r²SCAN run on a-InGaZnO4 at a low density of 4.75 g/cm³, O atom (bonded to 3 In; 3.98 Å from the defect) at an O vacancy (charge 0; the missing O was bonded to 1 In, 1 Ga and 1 Zn; nearest metals Ga at 1.5 Å, In at 1.9 Å, Zn at 2.2 Å, Ga at 3.3 Å and Ga at 3.4 Å) (remark: such values missed their lab check; a learned potential made the glass; the sign means little, as η is near 1) finished: quadrupole coupling C_Q of ¹⁷O = 3.71 MHz, field-gradient asymmetry η = 0.93
transition-state theory on ωB97M-V//r²SCAN+rVV10 run on amorphous HfO2 with 6.7×10¹⁴ OH/cm², reaction O-H* + HfCp2Me2 → O-Hf(C5H5)Me2* + CpH (HfCp2Me2 = bis(cyclopentadienyl)dimethylhafnium) at a full inhibitor layer of bis(dimethylamino)dimethylsilane (bound by SiMe2(NMe2)2 + H* → SiC4H12N* + C2H7N; 1.7 per nm²), less one molecule per cell,, in-plane cell area 1.19 nm², pressure of the gas 10 Pa (remark: not checked against measurements; from a constrained structure, not a true saddle; one patch of a glass that a learned potential made; with estimated vibrations) finished: log10 of the rate constant of the reaction from the adsorbed state in s⁻¹ (250 °C) = -9.9
r²SCAN+rVV10 run on 180°-twisted SnS2 bilayer with AbC AcB stacking, ε_biaxial = -2%, registry given bottom first, anions in caps (remark: not checked against measurements) finished: interlayer spacing between the facing atomic planes = 3.103 Å, electrostatic potential step (vacuum above minus below) = 2.1 mV, interlayer shear mode of rigid layers = 17.8 cm-1, interlayer breathing mode of rigid layers = 31.8 cm-1, mean electrostatic potential at the upper layer's atoms minus the lower's = 2.7 mV, electron transfer from the lower layer to the upper = -0.06 ×10¹² cm⁻²
LC-ωPBE-D3(BJ)/SMD//B3LYP-D4 run on aqueous-phase reaction of HF, aided by H3O⁺, with the silicon nitride model compound Si(OH)3-NHSiF3 to break the Si–N bond, associative reaction path, 1 M etchant as a preformed complex, 3 added explicit waters (remark: this method missed its lab check; ωB97M-V's Si-N barriers are far below those from measured etch rates) finished: Gibbs energy barrier at 25 °C (largest rise from the reactants or any minimum reached first) = 57.6 kJ/mol, log10 of the Eyring rate per bond in s⁻¹ (25 °C, 1 mol/L of preassociated etchant) = 2.7